Computed values

compound & system & method & remark & result \\
\hline
single W_Si defect in the first atomic layer of Co/Si-terminated CoSi(100) & - & rev-vdW-DF2 & this method missed its lab check on pure metals; the clean slab may be magnetic & substitution energy of W for Si relative to bulk W and bulk Si 2.26 eV \\
In_W in the outermost atomic layer of W(110) & - & RPBE on rescaled rev-vdW-DF2 geometries & the same calculation in rev-vdW-DF2 missed its lab check on pure metals & formation energy of substitutional In at the W site relative to InH3(g) − 3/2 H2(g) and W(s) -2.45 eV; solute segregation energy (zero at the corresponding site 4.4 Å deep, negative where this site is more stable) -2.78 eV \\
Sb_Ni defect 0.2 Å beneath the Al/Ni-terminated (110) surface of NiAl & Sb moves off-site on relaxation & r²SCAN+rVV10 on rescaled rev-vdW-DF2 geometries & the same calculation in rev-vdW-DF2 missed its lab check on pure metals & substitutional formation energy E_f (μ_Sb from gaseous SbH3 minus 3/2 H2, μ_Ni from ferromagnetic solid Ni) -1.39 eV; solute segregation energy (zero at the corresponding site 4.2 Å deep, negative where this site is more stable) -4.41 eV \\
one Al atom filling a single Pt vacancy 4.0 Å beneath the Si-terminated (011) facet of PtSi & c > a > b cell setting & RPBE on rescaled rev-vdW-DF2 geometries & the same calculation in rev-vdW-DF2 missed its lab check on pure metals & substitution energy of Al for Pt relative to bulk Al and bulk Pt 1.82 eV \\